| Crystal | Symmetry | Case | Method | Computed band gap Eg [eV] |
|---|---|---|---|---|
| ordered AlP0.5As0.5 | P-4m2, tetragonal | - | PBEsol+D3(BJ) | 1.33 |
| La3In2Ga | P-3m1, trigonal | +1.6% biaxial strain parallel to (11-20), zero out-of-plane strain | HISS+SOC | 0.00 |